{"formula": "gas-phase formation of Al(CH3)(NH2)2 and CH4 from Al(CH3)2(NH2) and NH3 by protonolysis", "xc": "transition-state theory with Eckart tunneling on ωB97M-V//ωB97X-D3(BJ)", "remark": "this method missed its lab check on rates", "log10 rate constant (cm3 molecule-1 s-1, 100 °C, high-P limit)": -18.2, "log10 rate constant (cm3 molecule-1 s-1, 200 °C, high-P limit)": -17.2, "log10 rate constant (cm3 molecule-1 s-1, 300 °C, high-P limit)": -16.4, "log10 rate constant (cm3 molecule-1 s-1, 400 °C, high-P limit)": -15.8}
{"formula": "gas-phase formation of SnBrCl and HCl from SnCl2 and HBr by protonolysis", "xc": "transition-state theory with Eckart tunneling on PBE0-D3(BJ)//ωB97X-D3(BJ)", "remark": "the same calculation in ωB97M-V missed its lab check on rates; overstated, as the saddle lies below the reactants", "log10 rate constant (cm3 molecule-1 s-1, 100 °C, high-P limit)": -9.8, "log10 rate constant (cm3 molecule-1 s-1, 200 °C, high-P limit)": -10.3, "log10 rate constant (cm3 molecule-1 s-1, 300 °C, high-P limit)": -10.7, "log10 rate constant (cm3 molecule-1 s-1, 400 °C, high-P limit)": -11.0}
{"formula": "gas-phase protolysis Ir(acac)(CO)2 + CH3SH → Ir(CH3S)(CO)2 + Hacac", "case": "Hacac: acetylacetone (enol), acac: acetylacetonate", "xc": "transition-state theory with Eckart tunneling on PBE0-D3(BJ)//ωB97X-D3(BJ)", "remark": "the same calculation in ωB97M-V missed its lab check on rates; in ωB97M-V at 300 °C it's limited by the products' separation, so only an upper bound; part of the path wasn't followed, so the barrier may be higher", "log10 rate constant (cm3 molecule-1 s-1, 100 °C, high-P limit)": -20.9, "log10 rate constant (cm3 molecule-1 s-1, 200 °C, high-P limit)": -18.2, "log10 rate constant (cm3 molecule-1 s-1, 300 °C, high-P limit)": -16.5, "log10 rate constant (cm3 molecule-1 s-1, 400 °C, high-P limit)": -15.7}
{"formula": "protolytic cleavage of a ligand from Ti(CH3)Cl3 by (CH3)2NNH2 yielding Ti(CH3N(CH3)NH)(CH3)Cl2 and HCl in the gas phase", "xc": "transition-state theory with Eckart tunneling on ωB97M-V//ωB97X-D3(BJ)", "remark": "this method missed its lab check on rates", "log10 rate constant (cm3 molecule-1 s-1, 100 °C, high-P limit)": -19.1, "log10 rate constant (cm3 molecule-1 s-1, 200 °C, high-P limit)": -18.4, "log10 rate constant (cm3 molecule-1 s-1, 300 °C, high-P limit)": -18.0, "log10 rate constant (cm3 molecule-1 s-1, 400 °C, high-P limit)": -17.6}
{"formula": "gas-phase formation of Mo(CH3O)2F4 and HF from Mo(CH3O)F5 and CH3OH by protonolysis", "xc": "transition-state theory with Eckart tunneling on CCSD(T)//ωB97X-D3(BJ)", "remark": "the same calculation in ωB97M-V missed its lab check on rates; its basis overbinds saddles with such heavy atoms, so the barrier is probably too low", "log10 rate constant (cm3 molecule-1 s-1, 100 °C, high-P limit)": -20.7, "log10 rate constant (cm3 molecule-1 s-1, 200 °C, high-P limit)": -19.6, "log10 rate constant (cm3 molecule-1 s-1, 300 °C, high-P limit)": -18.9, "log10 rate constant (cm3 molecule-1 s-1, 400 °C, high-P limit)": -18.3}
{"formula": "gas-phase formation of W(NH2)4Cl and HCl from W(NH2)3Cl2 and NH3 by protonolysis", "xc": "transition-state theory with Eckart tunneling on r2SCAN-D4//ωB97X-D3(BJ)", "remark": "the same calculation in ωB97M-V missed its lab check on rates; strong spin-orbit coupling is left out", "log10 rate constant (cm3 molecule-1 s-1, 100 °C, high-P limit)": -17.4, "log10 rate constant (cm3 molecule-1 s-1, 200 °C, high-P limit)": -15.9, "log10 rate constant (cm3 molecule-1 s-1, 300 °C, high-P limit)": -15.2, "log10 rate constant (cm3 molecule-1 s-1, 400 °C, high-P limit)": -14.9}
{"formula": "the gas-phase abstraction Ru(CH2CHCHCH2)(PhEt) + Br → Ru(cyclo[C(CHCH3)CHCHCHCHCH])(CH2CHCHCH2) + HBr", "case": "PhEt: ethylbenzene", "xc": "transition-state theory with Eckart tunneling on r2SCAN-D4//ωB97X-D3(BJ)", "remark": "not checked against measurements; the pair may be trapped as a complex", "log10 rate constant (cm3 molecule-1 s-1, 100 °C, high-P limit)": -9.5, "log10 rate constant (cm3 molecule-1 s-1, 200 °C, high-P limit)": -9.5, "log10 rate constant (cm3 molecule-1 s-1, 300 °C, high-P limit)": -9.5, "log10 rate constant (cm3 molecule-1 s-1, 400 °C, high-P limit)": -9.4}
{"formula": "gas-phase ligand exchange Ir(acac)(cod) + BCl3 → Ir(cod)Cl + BCl2OC(CH3)(CHC(CH3)(O))", "case": "acac: acetylacetonate, cod: 1,5-cyclooctadiene", "xc": "transition-state theory with Eckart tunneling on r2SCAN-D4//ωB97X-D3(BJ)", "remark": "not checked against measurements; overstated, as the saddle lies below the reactants", "log10 rate constant (cm3 molecule-1 s-1, 100 °C, high-P limit)": -16.0, "log10 rate constant (cm3 molecule-1 s-1, 200 °C, high-P limit)": -15.9, "log10 rate constant (cm3 molecule-1 s-1, 300 °C, high-P limit)": -15.8, "log10 rate constant (cm3 molecule-1 s-1, 400 °C, high-P limit)": -15.7}
{"formula": "gas-phase formation of ReF5I and HF from ReF6 and HI by protonolysis", "xc": "transition-state theory with Eckart tunneling on PBE0-D3(BJ)//ωB97X-D3(BJ)", "remark": "the same calculation in ωB97M-V missed its lab check on rates; strong spin-orbit coupling is left out", "log10 rate constant (cm3 molecule-1 s-1, 100 °C, high-P limit)": -28.0, "log10 rate constant (cm3 molecule-1 s-1, 200 °C, high-P limit)": -24.9, "log10 rate constant (cm3 molecule-1 s-1, 300 °C, high-P limit)": -22.8, "log10 rate constant (cm3 molecule-1 s-1, 400 °C, high-P limit)": -21.4}
{"formula": "the gas-phase reaction MoH2Cp2 + Si(NH2)(OSiH3)3 → MoH(NH2)Cp2 + SiH(OSiH3)3", "case": "second reactant: a molecular model of an amino group on oxide; surface modeled: silicon oxynitride", "xc": "transition-state theory with Eckart tunneling on r2SCAN-D4//ωB97X-D3(BJ)", "remark": "not checked against measurements; part of the path wasn't followed, so the barrier may be higher", "log10 rate constant (cm3 molecule-1 s-1, 100 °C, high-P limit)": -43.0, "log10 rate constant (cm3 molecule-1 s-1, 200 °C, high-P limit)": -37.8, "log10 rate constant (cm3 molecule-1 s-1, 300 °C, high-P limit)": -34.3, "log10 rate constant (cm3 molecule-1 s-1, 400 °C, high-P limit)": -31.9}
{"formula": "the gas-phase protolysis HfCl3F + HCl → HfCl4 + HF", "xc": "transition-state theory with Eckart tunneling on ωB97M-V//ωB97X-D3(BJ)", "remark": "this method missed its lab check on rates", "log10 rate constant (cm3 molecule-1 s-1, 100 °C, high-P limit)": -16.9, "log10 rate constant (cm3 molecule-1 s-1, 200 °C, high-P limit)": -16.1, "log10 rate constant (cm3 molecule-1 s-1, 300 °C, high-P limit)": -15.6, "log10 rate constant (cm3 molecule-1 s-1, 400 °C, high-P limit)": -15.2}
{"formula": "gas-phase ligand exchange Cu(P(CH3)3)(acac) + Al(CH3)3 → Cu(P(CH3)3)(CH3) + Al(acac)(CH3)2", "case": "acac: acetylacetonate", "xc": "transition-state theory with Eckart tunneling on PBE0-D3(BJ)//ωB97X-D3(BJ)", "remark": "not checked against measurements; a far lower saddle may exist; overstated, as the saddle lies below the reactants", "log10 rate constant (cm3 molecule-1 s-1, 100 °C, high-P limit)": -12.5, "log10 rate constant (cm3 molecule-1 s-1, 200 °C, high-P limit)": -13.3, "log10 rate constant (cm3 molecule-1 s-1, 300 °C, high-P limit)": -13.8, "log10 rate constant (cm3 molecule-1 s-1, 400 °C, high-P limit)": -14.2}
{"formula": "Al(CH3)2Cl + Si2Cl6 → Al(SiCl3)(CH3)Cl + SiCl3CH3 (silylation, gas phase)", "xc": "transition-state theory with Eckart tunneling on PW6B95-D3(BJ)//ωB97X-D3(BJ)", "remark": "not checked against measurements", "log10 rate constant (cm3 molecule-1 s-1, 100 °C, high-P limit)": -29.8, "log10 rate constant (cm3 molecule-1 s-1, 200 °C, high-P limit)": -26.9, "log10 rate constant (cm3 molecule-1 s-1, 300 °C, high-P limit)": -25.0, "log10 rate constant (cm3 molecule-1 s-1, 400 °C, high-P limit)": -23.6}
{"formula": "the gas-phase protolysis MoCl5 + HBr → MoBrCl4 + HCl", "xc": "transition-state theory with Eckart tunneling on PBE0-D3(BJ)//ωB97X-D3(BJ)", "remark": "the same calculation in ωB97M-V missed its lab check on rates", "log10 rate constant (cm3 molecule-1 s-1, 100 °C, high-P limit)": -15.0, "log10 rate constant (cm3 molecule-1 s-1, 200 °C, high-P limit)": -14.7, "log10 rate constant (cm3 molecule-1 s-1, 300 °C, high-P limit)": -14.5, "log10 rate constant (cm3 molecule-1 s-1, 400 °C, high-P limit)": -14.3}
{"formula": "gas-phase silylation Co(acac)2 + SiH2Cl2 = Co(SiHCl2)(acac) + Hacac", "case": "Hacac: acetylacetone (enol), acac: acetylacetonate", "xc": "transition-state theory with Eckart tunneling on r2SCAN-D4//ωB97X-D3(BJ)", "remark": "not checked against measurements", "log10 rate constant (cm3 molecule-1 s-1, 100 °C, high-P limit)": -31.0, "log10 rate constant (cm3 molecule-1 s-1, 200 °C, high-P limit)": -27.5, "log10 rate constant (cm3 molecule-1 s-1, 300 °C, high-P limit)": -25.3, "log10 rate constant (cm3 molecule-1 s-1, 400 °C, high-P limit)": -23.7}
{"formula": "the gas-phase protolysis Ga(C2H5)3 + CH3SH → Ga(C2H5)2(CH3S) + C2H6", "xc": "transition-state theory with Eckart tunneling on PW6B95-D3(BJ)//ωB97X-D3(BJ)", "remark": "the same calculation in ωB97M-V missed its lab check on rates", "log10 rate constant (cm3 molecule-1 s-1, 100 °C, high-P limit)": -19.4, "log10 rate constant (cm3 molecule-1 s-1, 200 °C, high-P limit)": -18.5, "log10 rate constant (cm3 molecule-1 s-1, 300 °C, high-P limit)": -17.8, "log10 rate constant (cm3 molecule-1 s-1, 400 °C, high-P limit)": -17.3}
{"formula": "gas-phase oxidative addition of Si2H6 to RhH(PF3)3 to form RhH(SiH3)2(PF3)3", "xc": "transition-state theory with Eckart tunneling on ωB97M-V//ωB97X-D3(BJ)", "remark": "this method missed its lab check on rates; overstated, as the saddle lies below the reactants; may be far slower at low pressure", "log10 rate constant (cm3 molecule-1 s-1, 100 °C, high-P limit)": -15.2, "log10 rate constant (cm3 molecule-1 s-1, 200 °C, high-P limit)": -15.2, "log10 rate constant (cm3 molecule-1 s-1, 300 °C, high-P limit)": -15.2, "log10 rate constant (cm3 molecule-1 s-1, 400 °C, high-P limit)": -15.1}
{"formula": "the gas-phase protolysis NbI5 + (CH3)2NNH2 → Nb(CH3N(CH3)NH)I4 + HI", "xc": "transition-state theory with Eckart tunneling on r2SCAN-D4//ωB97X-D3(BJ)", "remark": "the same calculation in ωB97M-V missed its lab check on rates; part of the path wasn't followed, so the barrier may be higher; overstated, as the saddle lies below the reactants", "log10 rate constant (cm3 molecule-1 s-1, 100 °C, high-P limit)": -15.7, "log10 rate constant (cm3 molecule-1 s-1, 200 °C, high-P limit)": -15.8, "log10 rate constant (cm3 molecule-1 s-1, 300 °C, high-P limit)": -15.9, "log10 rate constant (cm3 molecule-1 s-1, 400 °C, high-P limit)": -15.9}
{"formula": "gas-phase reaction MoH2Cp2 + cyclo[NHSiH2NHSiH2] → MoH(cyclo[NSiH2NHSiH2])Cp2 + H2", "case": "second reactant: a molecular model of a silazane ring of two Si; surface modeled: silicon nitride", "xc": "transition-state theory with Eckart tunneling on PW6B95-D3(BJ)//ωB97X-D3(BJ)", "remark": "not checked against measurements; a structure keeps a stray imaginary mode", "log10 rate constant (cm3 molecule-1 s-1, 100 °C, high-P limit)": -47.1, "log10 rate constant (cm3 molecule-1 s-1, 200 °C, high-P limit)": -40.3, "log10 rate constant (cm3 molecule-1 s-1, 300 °C, high-P limit)": -35.9, "log10 rate constant (cm3 molecule-1 s-1, 400 °C, high-P limit)": -32.7}
{"formula": "gas-phase formation of Ti(NH2NH)(CH3)Cl2 and HCl from Ti(CH3)Cl3 and N2H4 by protonolysis", "xc": "transition-state theory with Eckart tunneling on PBE0-D3(BJ)//ωB97X-D3(BJ)", "remark": "the same calculation in ωB97M-V missed its lab check on rates", "log10 rate constant (cm3 molecule-1 s-1, 100 °C, high-P limit)": -14.1, "log10 rate constant (cm3 molecule-1 s-1, 200 °C, high-P limit)": -14.1, "log10 rate constant (cm3 molecule-1 s-1, 300 °C, high-P limit)": -14.2, "log10 rate constant (cm3 molecule-1 s-1, 400 °C, high-P limit)": -14.2}